Simulation summary

Task: estimate the HSE06@PBE result for orthorhombic BaI2 (Pnma).
Answer: computed widest gap in the density of states around EF 4.397 eV and computed energy gap between occupied and unoccupied states 4.397 eV

Task: estimate the DFT (PBE) result for the (110) surface of TiVSi4 (F222) (8.1 Å film).
Answer: average distance from each atom to its closest neighbor 2.471 Å, distance between the top and bottom atomic planes of the slab 7.103 Å and shortest interatomic distance 2.416 Å

Task: estimate the DFT (PBEsol) result for cubic CsRbSnBr6 (F-43m, no. 216).
Answer: conduction-band effective mass 0.32 mₑ

Q: What does PET-MAD-S 1.6+D3(BJ) (machine-learned potential) give for InGa3Al3P7 (Cm)?
A: The bulk modulus K is 80 GPa.

Task: estimate the HSE06@PBE result for a neutral Ga-on-Al antisite (next to 2 As and 2 P) in GaAl3PSbAs2 (Amm2) (32-atom cell).
Answer: computed widest gap in the density of states around EF 1.058 eV and computed energy gap between occupied and unoccupied states 1.058 eV

Task: estimate the DFT (PBE) result for the Ga_Si defect (next to 4 Ge) in monoclinic SiGe (Pm, no. 6) (1 in 16).
Answer: a 6.554 Å, lattice parameter b 3.939 Å, cell length c 6.869 Å, average distance from the dopant site to its 4 nearest neighbors 2.462 Å and change in cell volume per atom 0.494 %

Q: What does r2SCAN meta-GGA give for the B_C defect in tetragonal lanthanum dicarbide (1 in 16)?
A: The density of states within about 0.4 eV of the Fermi energy is 0.308 states/eV per atom.

Q: What does r²SCAN+rVV10 give for cadmium chromium sulfide thiospinel?
A: The bulk modulus K is 93 GPa.

Q: What does DFT (PBEsol) give for the V_P⁰ defect (next to 3 Mn and 6 Ni) in hexagonal MnNiP (P-62m, no. 189) (27-atom cell, from the pure elements)?
A: The defect formation enthalpy ΔHf is 2.7 eV.

Task: estimate the DFT-LDA result for a sheet of β-GaS (P63/mmc) (1 layer).
Answer: conduction-band effective mass 0.51 mₑ

Q: What does DFT (PBE) give for tetragonal Mg4TeSSe2 (I-42m, no. 121)?
A: The bulk modulus K is 42 GPa.

Task: estimate the r2SCAN meta-GGA result for the Pb_Sb defect in tetragonal La2Sb (I4/mmm, no. 139) (1 in 10) (remark: doubtful: it includes the strain energy of another functional's geometry).
Answer: ΔE_sub 1.3 eV

Q: What does DFT (PBEsol) give for the tetragonal MgHg2Te3(1 0 0) surface (I-4m2, no. 119) (6.9 Å film)?
A: The specific surface energy is 0.3 J/m^2.

Q: What does r2SCAN meta-GGA give for the (010) surface of W3GeSi5 (Fmm2) (13.8 Å film)?
A: The density of states within about 0.2 eV of the Fermi energy is 0.424 states/eV per atom.

Task: estimate the SevenNet-l3i5 (machine-learned potential) result for the (0 0 1) facet of karrooite (magnesium dititanate) (Cmcm, no. 63) (5.1 Å film).
Answer: specific surface energy 1.1 J/m^2

Q: What does HSE06 hybrid DFT give for a neutral N-on-C antisite in Cs2LiIrC6N6 (Fm-3m) (32-atom cell)?
A: The cell spin magnetic moment is 1 μB and the maximum spin magnetic moment on a single atom is 0.339 μB.

Q: What does HSE06@PBE give for the chalcopyrite silver indium sulfide(1 1 0) surface (6.3 Å film)?
A: The valence band maximum below the vacuum level is 6.6 eV.

Q: What does vdW-DF-cx give for the rutile-type palladium(II) fluoride(1 0 0) surface (12.0 Å film) (remark: doubtful: it includes the strain energy of another functional's geometry)?
A: The specific surface energy is 0.7 J/m^2.

Task: estimate the HSE06@PBE result for the V_S⁰ defect in rhombohedral InGaSSe (R3m, no. 160) (28-atom cell).
Answer: computed widest gap in the density of states around EF 1.011 eV and computed energy gap between occupied and unoccupied states 1.011 eV

Q: What does DFT (PBE) give for orthorhombic RuSbAs (Pmn21, no. 31) (under -1% of biaxial strain in the (010) plane (on the ordered crystal's own axes))?
A: The a is 3.092 Å, the lattice parameter b is 6.527 Å and the cell length c is 5.693 Å.

Task: estimate the RPBE result for the (0 0 1) facet of bunsenite (nickel oxide) (6.3 Å film) (remark: not the ground state).
Answer: WF 3.9 eV
Measurements on NiO (Fm-3m) find a work function of 4.87 eV (Richardson constant A = 9.1e-2 A/cm2/K2, thermionic emission).

Q: What does DFT (PBEsol) give for the (100) surface of Sr4Bi2O (I4/mmm) (5.1 Å film)?
A: The valence band maximum below the vacuum level is 2.6 eV.

Q: What does PBE+D3 give for the (11-20) surface of InGaAsSb (P3m1) (6.6 Å film)?
A: The electron affinity (EA) is 4.4 eV.

Task: estimate the DFT (PBE) result for MgCdZn2O4 (Amm2).
Answer: a 3.349 Å, lattice parameter b 7.975 Å and cell length c 8.352 Å

Task: estimate the DFT (PBEsol) result for the hexagonal SiSn(11-20) surface (P63/mmc, no. 194) (7.6 Å film).
Answer: WF 4.5 eV

Task: estimate the DFT (PBEsol) result for Fe3Sn (P63/mmc).
Answer: a 5.353 Å, cell length c 4.253 Å, volumetric mass density 9.008 g/cm³, average distance from each atom to its closest neighbor 2.498 Å and shortest interatomic distance 2.438 Å
When it is measured, a = 5.46, c = 4.36 Å (DO19).

Task: estimate the HSE06 hybrid DFT result for the Li_i⁰ defect in monoclinic Ta2Br5Cl3 (Cm, no. 8) (30-atom cell).
Answer: computed widest gap in the density of states around EF 0.853 eV, computed energy gap between occupied and unoccupied states 0.254 eV, cell spin magnetic moment 1 μB and maximum spin magnetic moment on a single atom 0.230 μB

Task: estimate the r2SCAN meta-GGA result for the Sb_Mg defect (next to 6 Te) in rhombohedral CdMg4SeTe4 (R-3m, no. 166) (25% Sb).
Answer: density of states within about 0.4 eV of the Fermi energy 0.184 states/eV per atom

Q: What does PBE+D3(BJ) give for the B1 calcium telluride(1 1 0) surface (4.5 Å film) (remark: doubtful: it includes the strain energy of another functional's geometry)?
A: The specific surface energy is 0.7 J/m^2.

Q: What does DFT (PBE) give for monoclinic In3Ga3Al2P8 (C2, no. 5)?
A: The conduction-band effective mass is 0.12 mₑ.

Q: What does PBE+D4 give for the S_P defect (next to 4 Ga) in trigonal InGa2P2As (P3m1, no. 156) (1 in 8)?
A: The computed widest gap in the density of states around EF is 0.311 eV and the computed energy gap between occupied and unoccupied states is 0.000 eV.

Q: What does DFT (PBE) give for the S_N defect in rhombohedral Ga2NAs (R3m, no. 160) (25% S)?
A: The density of states within about 0.4 eV of the Fermi energy is 0.175 states/eV per atom.